antiparallel bilayer of H-WTe2 on GaS midway between AbbA BaB and AbbA CbC stacking, stacking notation starts at the bottom, capitals mark anions, common in-plane lattice imposed on the layers by DFT-LDA (remark: not checked against measurements) → energy relative to AbbA BaB stacking 25.98 meV per unit cell, interlayer spacing between the facing atomic planes 3.369 Å, electrostatic potential step (vacuum above minus below) 18.0 mV